DFT results

Crystal & Space group & Theory & Result \\
\hline
ZrCoIrIn & F-43m, no. 216 & r2SCAN & average Bader charge of Zr 1.65 e; average Bader charge of Co -0.27 e; average Bader charge of Ir -1.76 e; average Bader charge of In 0.38 e \\
ZnSb & Imm2, no. 44 & r2SCAN+rVV10 & Im ε$_{inter}$ at ħω = 3 eV 10; Im ε$_{inter}$ at ħω = 5 eV 7.4 \\
Ti$_3$Ag$_4$ & I4/mmm, no. 139 & r2SCAN & elastic stiffness constant C$_{11}$ 154 GPa; elastic stiffness constant C$_{12}$ 122 GPa; elastic stiffness constant C$_{13}$ 104 GPa; elastic stiffness constant C$_{33}$ 161 GPa; elastic stiffness constant C$_{44}$ 77.2 GPa; elastic stiffness constant C$_{66}$ 102 GPa \\
Y$_3$Pd$_4$P$_4$ & Immm, no. 71 & r2SCAN & elastic stiffness constant C$_{44}$ 57.0 GPa; elastic stiffness constant C$_{55}$ 60.4 GPa; elastic stiffness constant C$_{66}$ 77.6 GPa \\
Cu$_4$AgAu$_5$ & P4/mmm, no. 123 & r2SCAN & shear modulus G 29.0 GPa; Young's modulus 81.8 GPa; ν 0.41; crystallographic density D$_x$ 14.8 g cm⁻³; bulk modulus (K) 150 GPa; universal elastic anisotropy index 3.6 \\
TlMnZrS$_3$ & Cmcm, no. 63 & r2SCAN & EFG tensor eigenvalue V$_{zz}$ for Tl -4.93 ×10²¹ V/m²; η of the EFG at Tl 0.17; EFG tensor eigenvalue V$_{zz}$ for Mn -4.81 ×10²¹ V/m²; η of the EFG at Mn 0.09; Mn quadrupolar coupling constant C$_Q$ (absolute value) 38.4 MHz; position of the highest-frequency peak in the manganese NQR spectrum 11.5 MHz \\
Sc$_4$IrPd$_2$ & R-3m, no. 166 & r2SCAN & Fermi-level density of states 0.37 per eV per atom \\
Ca6Ag5Sb & Immm & r2SCAN & spectral width of the hyperbolic regime 0.00 eV; average interband contribution to Im(ε) in the 800–2500 nm range 27 \\
Ni8In2As & P4/mmm & r2SCAN & bulk elastic modulus 174 GPa \\
YTi$_2$In$_4$ & I4/mmm, no. 139 & r2SCAN & minimum Ti–Ti interatomic distance 2.91 Å; minimum In–In interatomic distance 2.92 Å; minimum Y–In interatomic distance 3.07 Å \\
Zn2Mn(AsO4)2 & P-1 & r2SCAN+U & elastic stiffness constant C$_{11}$ 172 GPa; elastic stiffness constant C$_{12}$ 77.6 GPa; elastic stiffness constant C$_{13}$ 63.7 GPa; elastic stiffness constant C$_{22}$ 99.4 GPa; elastic stiffness constant C$_{23}$ 60.8 GPa; elastic stiffness constant C$_{33}$ 124 GPa \\
CaIr$_2$GaGe & P4/nmm, no. 129 & r2SCAN & Im ε$_{inter}$ at ħω = 3 eV 12; Im ε$_{inter}$ at ħω = 5 eV 5.3 \\